DFT results

At the LDA on r2SCAN+rVV10 geometries level, a short-circuited TaN(111)/HfO₂(100)/TaN(111) heterostructure with Ta-terminated TaN and with HfO₂ in the tetragonal P42/nmc phase (8 cation planes thick, clamped to the polar phase's lattice, pseudocubic indices, fourfold axis in the plane along the polar phase's long axis, rock-salt TaN strained to fit the film, abrupt single-domain model) (remark: not checked against measurements; an electrode reconstructed) shows an out-of-plane electric field in the film (magnitude) of 0.0 MV/cm.

According to PBEsol on HSE06 geometries, the H–Ta complex (Hᵢ–Ta(Hf)) in baddeleyite-type HfO₂ (charge -1, spin 1/2, about C1 symmetry, nucleus: O with 3 Hf at 2.08 to 2.24 Å, 1 H at 2.16 Å and 1 Ta at 2.17 Å, 2.17 Å from the atom with the most spin) has an isotropic ¹⁷O hyperfine coupling a of 2.73 MHz, an axial ¹⁷O hyperfine coupling b (A∥ = a + 2b) of -3.05 MHz, a quadrupole coupling eQVzz/h of ¹⁷O of -1.47 MHz and a net spin on the atom (in its Voronoi cell) of 0.033 electrons.

According to HSE06 on r2SCAN+rVV10 geometries, a bilayer of PtSSe (Se-Pt-S from the bottom) on PtS2 in AbC AcB stacking (sites lettered from the bottom, anions in capitals, strained to a common lattice) (remark: not checked against measurements) has a calculated band gap of 1.7 eV.

According to rev-vdW-DF2//r2SCAN+rVV10, the ligand transfer F* + AlCl(CH3)2 → Cl* + AlF(CH3)2, which hands Cl to a top Si atom (originally bonded to 3 N and 1 F) on β-Si3N4(0001) with 6.0 F and 6.0 NH per nm² (1.50 nm² cell) (remark: not checked against measurements) has an adsorption energy before reaction (negative if bound) of -0.75 eV and a reaction energy (from the separated reactants to the separated products) of 0.34 eV.